At the PBE0-D3(BJ)//ωB97X-D3(BJ) level, the gas-phase dissociative ionization e⁻ + HfMeF → HfF + CH3⁺ + 2 e⁻ (remark: not checked against measurements; the spin-orbit correction may lower a closed shell slightly too much) shows a 0 K thermochemical limit for the reaction of 12.88 eV.
According to r²SCAN-D4//ωB97X-D3(BJ), the gas-phase ion-pair process e⁻ + BF(OH)2 → BF(OH)⁺ + OH⁻ + e⁻ (remark: not checked against measurements) has a 0 K thermochemical limit for the reaction of 12.24 eV.
According to r²SCAN-D4//ωB97X-D3(BJ), the F-loss channel forming AsBr2⁻ in DEA to gaseous AsFBr2 (remark: not checked against measurements; a ground state's spin is unsure) has a 0 K thermochemical limit for the reaction of 2.67 eV.
According to PBE0-D3(BJ)//ωB97X-D3(BJ), the gas-phase dissociative electron attachment e⁻ + SnMe3(acac) → SnMe2(acac)⁻ (rearranged) + CH3 (acac: acetylacetonato) (remark: not checked against measurements) has a 0 K thermochemical limit for the reaction of 0.57 eV.
According to B2GP-PLYP-D3(BJ)//ωB97X-D3(BJ), the gas-phase dissociative ionization e⁻ + MoCpH(CO) → MoCp(CO) + H⁺ + 2 e⁻ (remark: not checked against measurements; a ground state's spin is unsure; spin-contaminated) has a 0 K thermochemical limit for the reaction of 16.27 eV.
According to r²SCAN-D4//ωB97X-D3(BJ), dissociative ionization of gaseous RhH(CO)2 to RhH(CO)⁺ + CO + 2e⁻ by electron impact (remark: not checked against measurements) has a 0 K thermochemical limit for the reaction of 10.14 eV.
According to r²SCAN-D4//ωB97X-D3(BJ), the gas-phase ion-pair formation e⁻ + InH2(OiPr) → InH2⁻ + OiPr⁺ (rearranged) + e⁻ (remark: not checked against measurements) has a 0 K thermochemical limit for the reaction of 7.58 eV.
According to ωB97M-V//ωB97X-D3(BJ), the gas-phase ion-pair formation e⁻ + SiCl4(NHMe2) → SiCl3(NHMe2)⁺ + Cl⁻ + e⁻ (remark: not checked against measurements) has a 0 K thermochemical limit for the reaction of 5.59 eV.
At the PBE0-D3(BJ)//ωB97X-D3(BJ) level, the appearance of Cl⁺ from gaseous HfF3Cl under electron impact (co-products: HfF3 + 2 e⁻) (remark: not checked against measurements) shows a 0 K thermochemical limit for the reaction of 18.21 eV.
According to B2GP-PLYP-D3(BJ)//ωB97X-D3(BJ), the gas-phase ion-pair formation e⁻ + InO(OH) → InO⁺ (as loosely held pieces) + OH⁻ + e⁻ (remark: not checked against measurements) has a 0 K thermochemical limit for the reaction of 10.16 eV.
At the ωB97M-V//ωB97X-D3(BJ) level, the gas-phase dissociative electron attachment e⁻ + HfF4(NHMe2) → HfF3(NHMe2)⁻ + F (remark: not checked against measurements) shows a 0 K thermochemical limit for the reaction of 6.54 eV.
According to ωB97M-V//ωB97X-D3(BJ), the gas-phase dissociative electron attachment e⁻ + InF3(NHMe2) → InF2(NHMe2)⁻ + F (remark: not checked against measurements) has a 0 K thermochemical limit for the reaction of 2.42 eV.
At the B2GP-PLYP-D3(BJ)//ωB97X-D3(BJ) level, the appearance of I⁺ from gaseous GeOI2 under electron impact (co-products: GeOI + 2 e⁻) (remark: not checked against measurements) shows a 0 K thermochemical limit for the reaction of 12.52 eV.
According to CCSD(T)//ωB97X-D3(BJ), the gas-phase dissociative ionization e⁻ + FSO3H → OSFO2⁺ + H + 2 e⁻ (parent molecule: fluorosulfonic acid) (remark: not checked against measurements) has a 0 K thermochemical limit for the reaction of 17.29 eV.
At the B2GP-PLYP-D3(BJ)//ωB97X-D3(BJ) level, the gas-phase dissociative ionization e⁻ + ZnCp2 → ZnCp + Cp⁺ + 2 e⁻ (remark: not checked against measurements) shows a 0 K thermochemical limit for the reaction of 10.74 eV.
According to B2GP-PLYP-D3(BJ)//ωB97X-D3(BJ), F⁻ formation from gaseous NbFCl4 by electron-induced ion-pair dissociation, leaving NbCl4⁺ (remark: not checked against measurements) has a 0 K thermochemical limit for the reaction of 8.84 eV.